Formula, Method, Work of separation [J/m²], Shortest distance across [Å], Interface dipole [eV]
BaO(100) covered by CaS(100), r2SCAN+rVV10, 0.927, 2.65, 2.31